Computed values

| Compound | Space group | System | Functional | Remark | Result |
|---|---|---|---|---|---|
| GaAlNAs | P222$_{1}$ | point defect Se$_{\mathrm{As}}$, 1-in-8 replacement | LDA | doubtful: it includes the strain energy of another functional's geometry | energy of substitution -0.9 eV |
| Ti$_{3}$SiO | Cmcm | - | r2SCAN | - | length of lattice vector a 3.147 Å; b-axis length 10.36 Å; c-axis length 7.948 Å; ρ$_{calc}$ 4.811 g/cm³; average nearest-neighbor distance 2.194 Å; shortest interatomic distance 2.054 Å |
| Hf$_{3}$Ge$_{2}$ | P4/mbm | point defect W$_{\mathrm{Ge}}$, 1-in-12 replacement | PBEsol | - | energy of substitution 3.3 eV |
| CaYRhGa(0 1 0) surface | Amm2 | slab thickness = 4.0 Å | HSE12s | doubtful | work function Φ 2.7 eV |
| K$_{2}$NaInSb$_{2}$ | Cmce | neutral point defect V$_{\mathrm{In}}$, supercell of 24 atoms | r²SCAN+D3(BJ) | - | net spin magnetization integrated over the cell 3 Bohr magnetons; highest spin moment of any atom 0.340 Bohr magnetons |
| Ru$_{3}$Ir$_{2}$Co(10$\bar{1}$0) surface | P$\bar{3}$m1 | slab thickness = 9.2 Å | r²SCAN+rVV10 | doubtful: it includes the strain energy of another functional's geometry | surface energy σ 3.3 J/m² |
| ordered ZrTe$_{0.75}$Se$_{0.25}$ | Pm | - | r2SCAN | - | bulk elastic modulus 94 GPa |
| Cu$_{2}$SnS$_{3}$(0 1 0) surface | Imm2 | slab thickness = 11.4 Å | PBEsol | - | work function Φ 4.8 eV |
| Ba$_{3}$CaAu | R$\bar{3}$m | point defect Hf$_{\mathrm{Ca}}$, 1-in-7 replacement | OFR2 | - | DOS within ~0.4 eV of E$_{F}$ 1.454 states/eV per atom |
| Au$_{5}$Ag$_{2}$Cu(1 0 0) surface | I4/mmm | slab thickness = 10.0 Å | BEEF-vdW | doubtful: it includes the strain energy of another functional's geometry | surface energy σ 0.9 J/m² |
| CaCuO2 | P4/mmm | Zr substituting for Ca, 1 in 8 | PET-OMAD-S (machine-learned potential) | - | energy of substitution -2.1 eV |
| Ba$_{2}$MgAsSb | Cmc2$_{1}$ | - | HISS+SOC | - | electron effective mass 0.37 m₀ |
| LaPd$_{4}$Ge$_{2}$ | P4$_{2}$/mnm | - | PBEsol | - | lowest zone-centre optic mode frequency (negative when imaginary) 67.99 cm⁻¹ |
| VNbO$_{4}$ | C2/c | - | r2SCAN | - | cell volume per atom 10 Å3/atom |
| TiW2Mn | F-43m | (110) surface, 4.3 Å film | rMS-RPBEl | - | work function Φ 4.3 eV |
| Ti$_{4}$MoBi(0 1 0) surface | C2/m | slab thickness = 3.4 Å | HSE06 | - | work function Φ 3.7 eV |